Computed values

| Formula | Space group | System | Functional | Remark | Result |
|---|---|---|---|---|---|
| InSe–GaSe alloy (10% GaSe) doped with Cd to 10^16.65 cm⁻³ and grown at 650 °C at anion share 0.75 | - | - | r2SCAN | in holes, at the solubility limit | base-10 logarithm of the doping limit per cm³ 17.86 |
| RhOF | Pna21 | - | r2SCAN meta-GGA | - | elastic shear modulus 62.6 GPa; Young's modulus 168 GPa |
| 1:1:1 As/OH/Sb-terminated Si(111) surface (ε = +1.4%) | - | - | HSE06 hybrid DFT | - | ionization energy 5.14 eV; electron affinity (EA) 4.11 eV |
| tetragonal Pt1 Sc1 Zr1 | No. 129 | - | r2SCAN meta-GGA | - | V/N 22 Å³ per atom |
| orthorhombic Ir1 Pt1 Si1(111) | No. 62 | - | r2SCAN meta-GGA | - | γ_surf 1.9 J/m² |
| hexagonal Li1 N1 Ni1(11-20) | No. 187 | spin-paired calculation | r2SCAN+rVV10 | - | γ_surf 0.2 J/m² |
| hexagonal ZrRuP(11-21) | - | - | RPBE | - | non-dissociative N2 adsorption energy with the RPBE functional -0.31 eV |
| NV⁻ center in diamond with Si at the back site | - | - | r2SCAN hyperfine tensor | - | electron–nuclear dipolar coupling b for the ¹³C nucleus at C1 25.8 MHz |
| monoclinic Cs1 H1 N2 Si1 | No. 8 | - | r2SCAN+rVV10 | - | V/N 16 Å³ per atom |
| tetragonal Ag1 Cl4 Cu1 Zn1 | No. 82 | - | HSE06 hybrid DFT | - | calculated Eg 3.0 eV |
| monoclinic O2 Sb1 Tl1 | No. 9 | - | r2SCAN meta-GGA | - | magnetic moment 0.0 μB per atom |
| cubic Co7 Ga16 Hf6 | No. 225 | - | r2SCAN meta-GGA | - | magnetic moment 0.1 μB per atom |